Simulation summary

* Ti6In2N (111) (No. 225), 14.3 Å film: r²SCAN+SOC (remark: doubtful: it includes the strain energy of another functional's geometry) E_surf 1.79 J m-2
* FrLuS2, slab model of the (11-20) surface, about 8 Å thick (on the ordered crystal's own axes), with Rb for the outermost Fr: r2SCAN ionisation energy 4.56 eV